{"formula": "gaseous YS", "case": "name: yttrium monosulfide", "xc": "binary-encounter-Bethe (BEB) theory on Hartree-Fock orbitals with an ωB97M-V threshold", "remark": "not checked against measurements; Hartree-Fock's electronic state may differ from DFT's", "total electron impact ionisation cross-section at 50 eV [Å²]": 11.3, "total electron impact ionisation cross-section at 70 eV [Å²]": 10.8, "total electron impact ionisation cross-section at 100 eV [Å²]": 9.68, "total electron impact ionisation cross-section at 200 eV [Å²]": 6.94, "total electron impact ionisation cross-section at 500 eV [Å²]": 3.79, "total electron impact ionisation cross-section at 1000 eV [Å²]": 2.24}
{"formula": "gaseous Cu(NHMe)", "case": "name: (methylamido)copper", "xc": "binary-encounter-Bethe (BEB) theory on Hartree-Fock orbitals with an ωB97M-V threshold", "remark": "not checked against measurements; Hartree-Fock's electronic state may differ from DFT's", "total electron impact ionisation cross-section at 50 eV [Å²]": 7.86, "total electron impact ionisation cross-section at 70 eV [Å²]": 8.57, "total electron impact ionisation cross-section at 100 eV [Å²]": 8.72, "total electron impact ionisation cross-section at 200 eV [Å²]": 7.65, "total electron impact ionisation cross-section at 500 eV [Å²]": 5.04, "total electron impact ionisation cross-section at 1000 eV [Å²]": 3.24}
{"formula": "gaseous Ir(CO)(PH3)", "case": "name: carbonyl(phosphine)iridium", "xc": "binary-encounter-Bethe (BEB) theory on Hartree-Fock orbitals with an ωB97M-V threshold", "remark": "not checked against measurements; Hartree-Fock's electronic state may differ from DFT's", "total electron impact ionisation cross-section at 50 eV [Å²]": 13.2, "total electron impact ionisation cross-section at 70 eV [Å²]": 13.8, "total electron impact ionisation cross-section at 100 eV [Å²]": 13.4, "total electron impact ionisation cross-section at 200 eV [Å²]": 10.6, "total electron impact ionisation cross-section at 500 eV [Å²]": 6.29, "total electron impact ionisation cross-section at 1000 eV [Å²]": 3.83}
{"formula": "gaseous Ni(vtms)(CO)2", "case": "name: dicarbonyl(vinyltrimethylsilane)nickel", "xc": "binary-encounter-Bethe (BEB) theory on Hartree-Fock orbitals with an ωB97M-V threshold", "remark": "not checked against measurements; its ionization threshold is unsure; Hartree-Fock's electronic state may differ from DFT's", "total electron impact ionisation cross-section at 50 eV [Å²]": 21.1, "total electron impact ionisation cross-section at 70 eV [Å²]": 23.3, "total electron impact ionisation cross-section at 100 eV [Å²]": 23.5, "total electron impact ionisation cross-section at 200 eV [Å²]": 19.8, "total electron impact ionisation cross-section at 500 eV [Å²]": 12.3, "total electron impact ionisation cross-section at 1000 eV [Å²]": 7.67}
{"formula": "gaseous CH2SH", "case": "name: sulfanylmethyl radical", "xc": "binary-encounter-Bethe (BEB) theory on Hartree-Fock orbitals with an ωB97M-V threshold", "remark": "not checked against measurements", "total electron impact ionisation cross-section at 50 eV [Å²]": 6.59, "total electron impact ionisation cross-section at 70 eV [Å²]": 6.78, "total electron impact ionisation cross-section at 100 eV [Å²]": 6.42, "total electron impact ionisation cross-section at 200 eV [Å²]": 4.89, "total electron impact ionisation cross-section at 500 eV [Å²]": 2.77, "total electron impact ionisation cross-section at 1000 eV [Å²]": 1.66}
{"formula": "gaseous Rh(NO)", "case": "name: nitrosylrhodium", "xc": "binary-encounter-Bethe (BEB) theory on Hartree-Fock orbitals with an ωB97M-V threshold", "remark": "not checked against measurements; its ionization threshold is unsure; Hartree-Fock's electronic state may differ from DFT's", "total electron impact ionisation cross-section at 50 eV [Å²]": 8.66, "total electron impact ionisation cross-section at 70 eV [Å²]": 9.25, "total electron impact ionisation cross-section at 100 eV [Å²]": 9.24, "total electron impact ionisation cross-section at 200 eV [Å²]": 7.75, "total electron impact ionisation cross-section at 500 eV [Å²]": 4.79, "total electron impact ionisation cross-section at 1000 eV [Å²]": 2.97}
{"formula": "gaseous GaMe(SiMe3)", "case": "name: methyl(trimethylsilyl)gallium", "xc": "binary-encounter-Bethe (BEB) theory on Hartree-Fock orbitals with an ωB97M-V threshold", "remark": "not checked against measurements", "total electron impact ionisation cross-section at 50 eV [Å²]": 18.1, "total electron impact ionisation cross-section at 70 eV [Å²]": 18.8, "total electron impact ionisation cross-section at 100 eV [Å²]": 17.9, "total electron impact ionisation cross-section at 200 eV [Å²]": 14.0, "total electron impact ionisation cross-section at 500 eV [Å²]": 8.19, "total electron impact ionisation cross-section at 1000 eV [Å²]": 5.01}
{"formula": "gaseous FeCl", "case": "name: iron monochloride", "xc": "binary-encounter-Bethe (BEB) theory on Hartree-Fock orbitals with an ωB97M-V threshold", "remark": "not checked against measurements; Hartree-Fock's electronic state may differ from DFT's; a ground state's spin is unsure", "total electron impact ionisation cross-section at 50 eV [Å²]": 6.84, "total electron impact ionisation cross-section at 70 eV [Å²]": 6.97, "total electron impact ionisation cross-section at 100 eV [Å²]": 6.66, "total electron impact ionisation cross-section at 200 eV [Å²]": 5.30, "total electron impact ionisation cross-section at 500 eV [Å²]": 3.22, "total electron impact ionisation cross-section at 1000 eV [Å²]": 2.00}
{"formula": "gaseous Mo(NtBu)Me2", "case": "name: (tert-butylimido)dimethylmolybdenum", "xc": "binary-encounter-Bethe (BEB) theory on Hartree-Fock orbitals with an ωB97M-V threshold", "remark": "not checked against measurements; Hartree-Fock's electronic state may differ from DFT's", "total electron impact ionisation cross-section at 50 eV [Å²]": 21.8, "total electron impact ionisation cross-section at 70 eV [Å²]": 23.2, "total electron impact ionisation cross-section at 100 eV [Å²]": 22.6, "total electron impact ionisation cross-section at 200 eV [Å²]": 18.0, "total electron impact ionisation cross-section at 500 eV [Å²]": 10.6, "total electron impact ionisation cross-section at 1000 eV [Å²]": 6.40}
{"formula": "gaseous Co(CO)(NO)(OH2)", "case": "name: aqua(carbonyl)(nitrosyl)cobalt", "xc": "binary-encounter-Bethe (BEB) theory on Hartree-Fock orbitals with an ωB97M-V threshold", "remark": "not checked against measurements; its ionization threshold is unsure; Hartree-Fock's electronic state may differ from DFT's; spin-contaminated", "total electron impact ionisation cross-section at 50 eV [Å²]": 9.20, "total electron impact ionisation cross-section at 70 eV [Å²]": 10.5, "total electron impact ionisation cross-section at 100 eV [Å²]": 11.0, "total electron impact ionisation cross-section at 200 eV [Å²]": 9.88, "total electron impact ionisation cross-section at 500 eV [Å²]": 6.52, "total electron impact ionisation cross-section at 1000 eV [Å²]": 4.17}
{"formula": "gaseous V(NH2)4", "case": "name: tetraamidovanadium", "xc": "binary-encounter-Bethe (BEB) theory on Hartree-Fock orbitals with an ωB97M-V threshold", "remark": "not checked against measurements; its ionization threshold is unsure; Hartree-Fock's electronic state may differ from DFT's", "total electron impact ionisation cross-section at 50 eV [Å²]": 13.3, "total electron impact ionisation cross-section at 70 eV [Å²]": 14.2, "total electron impact ionisation cross-section at 100 eV [Å²]": 14.0, "total electron impact ionisation cross-section at 200 eV [Å²]": 11.5, "total electron impact ionisation cross-section at 500 eV [Å²]": 6.89, "total electron impact ionisation cross-section at 1000 eV [Å²]": 4.22}
{"formula": "gaseous Mn(MeCp)", "case": "name: (methylcyclopentadienyl)manganese", "xc": "binary-encounter-Bethe (BEB) theory on Hartree-Fock orbitals with an ωB97M-V threshold", "remark": "not checked against measurements; Hartree-Fock's electronic state may differ from DFT's", "total electron impact ionisation cross-section at 50 eV [Å²]": 16.4, "total electron impact ionisation cross-section at 70 eV [Å²]": 17.1, "total electron impact ionisation cross-section at 100 eV [Å²]": 16.5, "total electron impact ionisation cross-section at 200 eV [Å²]": 13.1, "total electron impact ionisation cross-section at 500 eV [Å²]": 7.82, "total electron impact ionisation cross-section at 1000 eV [Å²]": 4.78}
{"formula": "gaseous GaH2(NMe3)", "case": "name: dihydrido(trimethylamine)gallium", "xc": "binary-encounter-Bethe (BEB) theory on Hartree-Fock orbitals with an ωB97M-V threshold", "remark": "not checked against measurements", "total electron impact ionisation cross-section at 50 eV [Å²]": 13.6, "total electron impact ionisation cross-section at 70 eV [Å²]": 14.3, "total electron impact ionisation cross-section at 100 eV [Å²]": 13.9, "total electron impact ionisation cross-section at 200 eV [Å²]": 11.1, "total electron impact ionisation cross-section at 500 eV [Å²]": 6.67, "total electron impact ionisation cross-section at 1000 eV [Å²]": 4.12}
{"formula": "gaseous Ti(NH2)2(NMe2)", "case": "name: diamido(dimethylamido)titanium", "xc": "binary-encounter-Bethe (BEB) theory on Hartree-Fock orbitals with an ωB97M-V threshold", "remark": "not checked against measurements; Hartree-Fock's electronic state may differ from DFT's", "total electron impact ionisation cross-section at 50 eV [Å²]": 15.8, "total electron impact ionisation cross-section at 70 eV [Å²]": 16.8, "total electron impact ionisation cross-section at 100 eV [Å²]": 16.5, "total electron impact ionisation cross-section at 200 eV [Å²]": 13.3, "total electron impact ionisation cross-section at 500 eV [Å²]": 7.91, "total electron impact ionisation cross-section at 1000 eV [Å²]": 4.82}
{"formula": "gaseous Co(allyl)(CO)2", "case": "name: (allyl)dicarbonylcobalt", "xc": "binary-encounter-Bethe (BEB) theory on Hartree-Fock orbitals with an ωB97M-V threshold", "remark": "not checked against measurements; its ionization threshold is unsure; Hartree-Fock's electronic state may differ from DFT's", "total electron impact ionisation cross-section at 50 eV [Å²]": 14.0, "total electron impact ionisation cross-section at 70 eV [Å²]": 15.5, "total electron impact ionisation cross-section at 100 eV [Å²]": 15.7, "total electron impact ionisation cross-section at 200 eV [Å²]": 13.4, "total electron impact ionisation cross-section at 500 eV [Å²]": 8.46, "total electron impact ionisation cross-section at 1000 eV [Å²]": 5.31}
{"formula": "gaseous BMe(OEt)", "case": "name: ethoxo(methyl)boron", "xc": "binary-encounter-Bethe (BEB) theory on Hartree-Fock orbitals with an ωB97M-V threshold", "remark": "not checked against measurements", "total electron impact ionisation cross-section at 50 eV [Å²]": 10.7, "total electron impact ionisation cross-section at 70 eV [Å²]": 11.5, "total electron impact ionisation cross-section at 100 eV [Å²]": 11.3, "total electron impact ionisation cross-section at 200 eV [Å²]": 9.09, "total electron impact ionisation cross-section at 500 eV [Å²]": 5.38, "total electron impact ionisation cross-section at 1000 eV [Å²]": 3.27}